Simulation summary

Calculations on Re substituting for Si (site 2 of 3) in open-framework Si (Si24) in Cmcm (1 in 36) with DFT-LDA (remark: doubtful: it includes the strain energy of another functional's geometry) yield a substitution energy of 3.34 eV. Calculations on Zn replacing Ga in AuGaNi2 in P4/mmm (substituted fraction x = 1/8) with HSE yield a substitution energy of 0.58 eV. Calculations on Si substituting for Ge (next to 6 Pd and 3 Sc) in ScPdGe in P31m (1 in 9) with GGA-PBEsol yield a substitution energy of -0.33 eV. With SevenNet-l3i5 (machine-learned potential), we obtain for C replacing N in InMgNSc2 in P4/mmm (substituted fraction x = 1/8) a substitution energy of 2.35 eV. With HSE, we obtain for Lu replacing Sc (site 1 of 3) in Sc3Zr in C2/m (substituted fraction x = 1/24) a substitution energy of 0.14 eV. Calculations on W replacing Sb in Sb2SnTe4 in R-3m (substituted fraction x = 1/8) with HSE (remark: doubtful: it includes the strain energy of another functional's geometry) yield a substitution energy of 1.40 eV. Calculations on I substituting for Te (site 3 of 4) in MgZn6S3Te4 in Cm (1 in 12) with DFT-LDA (remark: doubtful: it includes the strain energy of another functional's geometry) yield a substitution energy of 0.63 eV. Calculations on Sc substituting for Pt in half-Heusler TiPtGe in F-43m (1 in 8) with r²SCAN yield a substitution energy of 5.21 eV.